Calculated properties

1. YIr₆B₅ (C2/m): DFT (r2SCAN) number of electrons in occupied 4d states per Y atom 1.9, centroid of the occupied Y 4d PDOS (EF = 0) -3.65 eV, number of electrons in occupied 5d states per Ir atom 7.8, centroid of the occupied Ir 5d PDOS (EF = 0) -4.07 eV, number of electrons in occupied 2p states per B atom 2.5, centroid of the occupied B 2p PDOS (EF = 0) -5.47 eV
2. SrLaGa3O7 (Cmm2): DFT (r2SCAN) second-order elastic constant C44 35.5 GPa, second-order elastic constant C55 40.1 GPa, second-order elastic constant C66 45.3 GPa
3. RhAuZn₄ (Immm): DFT (r2SCAN) EFG Vzz (Rh) -2.22 ×10²¹ V/m², rhodium electric field gradient (EFG) asymmetry parameter 0.80, EFG Vzz (Zn) 4.29 ×10²¹ V/m², zinc electric field gradient (EFG) asymmetry parameter 0.09, magnitude of e²qQ/h at the Zn site 12.6 MHz, max. NQR freq. (Zn) 3.79 MHz
4. Ca₅Pt₂In (I4/mcm): DFT (r2SCAN) second-order elastic constant C11 64.5 GPa, second-order elastic constant C12 39.7 GPa, second-order elastic constant C13 28.1 GPa, second-order elastic constant C33 59.4 GPa, second-order elastic constant C44 25.5 GPa, second-order elastic constant C66 31.6 GPa